- rhombohedral FOY (R-3m), Si_F: r²SCAN (remark: this charge state isn't settled) Bader charge of the Si atom (defect charge -1) -0.68 e